DFT results

Formula  Symmetry  System  Functional  Result
ordered Ga$_{0.8}$Al$_{0.2}$As$_{0.8}$Sb$_{0.2}$  Imm2  [001] axis strained by -3.6%, remaining dimensions unchanged  GW (G₀W₀@PBEsol)  calculated electronic band gap 1.0 eV
TaScO$_{4}$  Cmc2$_{1}$  [010] axis strained by +3%, remaining dimensions unchanged  PBE  calculated minimum direct band gap 3.336 eV